Simulation summary

low-density a-InGaZnO4 model with ρ = 5.53 g·cm⁻³, O atom (bonded to 1 In, 1 Ga and 2 Zn; to 1 In, 1 Ga and 1 Zn without the defect; 2.52 Å from the defect) at an O vacancy holding two H (charge +2; as one H on metal and a hydroxyl; the missing O was bonded to 1 Ga and 2 Zn; nearest metals Ga at 2.1 Å, Zn at 2.2 Å, Zn at 2.5 Å, Zn at 3.3 Å and Ga at 3.9 Å)
functional: HSE06 on r2SCAN geometries
remark: such values missed their lab check; a learned potential made the glass; the sign means little, as η is near 1
quadrupole coupling C_Q of ¹⁷O: 2.70 MHz